Computed values

| Compound | Symmetry | System | Method | Remark | Defect formation enthalpy ΔHf [eV] |
|---|---|---|---|---|---|
| CsAuCdSe2 | C2/m | neutral Cd vacancy, 30-atom cell, from the pure elements | r2SCAN | - | 3.17 |
| Zr6RhAs2 | P31m | neutral N_i center, 27-atom cell, from the pure elements | mBEEF | doubtful: it includes the strain energy of another functional's geometry | -1.52 |
| Hf6PdAs2 | P31m | neutral V_As center, 27-atom cell, from the pure elements | r2SCAN | - | 4.86 |
| Fe3PtNi4 | I4/mmm | neutral V_Fe center (next to 4 Fe and 8 Ni), 32-atom cell, from the pure elements | r2SCAN | - | 1.56 |
| Ge2Sb4STe7 | Cm | neutral Sb vacancy (site 1 of 4), 42-atom cell, from the pure elements | rVV10 | - | 1.24 |
| Mg6LaSc | P4/mmm | neutral Sc_Mg center (next to 2 La, 10 Mg and 2 Sc), 32-atom cell, from the pure elements | PBEsol | - | 0.54 |
| NbFe2Pd | P4/mmm | neutral Nb_Pd center, 32-atom cell, from the pure elements | r2SCAN | - | 1.38 |
| BaCaZnSb2 | Cmc21 | neutral Zn-on-Ca antisite, 30-atom cell, from the pure elements | PET-OMAD-S (machine-learned potential) | - | 2.58 |
| Cd3ZnS4 | Pm | neutral V_Cd center (site 6 of 6), 32-atom cell, from the pure elements | r2SCAN | doubtful: the cells may be in different spin or electronic states, so their differences needn't come from the stated change | 4.45 |
| Sr3SbBr3 | Pm-3m | neutral V_Sb center, 28-atom cell, from the pure elements | AM05 | doubtful: it includes the strain energy of another functional's geometry | 3.77 |
| Co2NiCuAl4 | P4/mmm | neutral H_i center, 32-atom cell, from the pure elements | PBEsol | - | 0.47 |
| MgZr6Sn | P-6m2 | neutral Sn_i center, 24-atom cell, from the pure elements | PBEsol | - | 2.53 |